{"compound": "initially unpassivated NiAl(110) with sulfur adsorbed to an areal density of 1.1 atoms/nm²", "system": "surface area of 0.92 nm² per cell", "method": "r2SCAN+rVV10", "remark": "from a provisional projection", "mean S-Ni ICOHP (added S bonded to 2 Al and 2 Ni) [eV]": -1.79, "mean S-Ni bond order ICOBI (added S bonded to 2 Al and 2 Ni)": 0.27, "mean S-Al ICOHP (added S bonded to 2 Al and 2 Ni) [eV]": -4.30, "mean S-Al bond order ICOBI (added S bonded to 2 Al and 2 Ni)": 0.60}
{"compound": "splitting of surface-bound Mo(NH)Cl into surface-bound MoNCl and one hydrogen adatom on the (001) face of beta-Mo2N terminated by molybdenum and nitrogen", "method": "rev-vdW-DF2", "remark": "this method missed its lab check", "activation barrier from the adsorbed reactant [eV]": 1.08}